Simulation summary

GGA-PBEsol run on beta-tin Si [I41/amd] (remark: doubtful) finished: α⊥c(300 K) = 4.806 ppm/°C; vs experimental value: Si (phase not stated): linear thermal expansion coefficient = 2.6 10⁻⁶/K (silicon die, TMA)